r2SCAN+rVV10 on rescaled PBEsol geometries gives the [001]-oriented step edge on the (110) face of copper in No. 225 (no reconstruction, monolayer-high) (remark: not checked against measurements; not resolved from the numerical error) an A in the step energy per length β(w) = β0 + A/w² (w = terrace width) of 15 meV Å.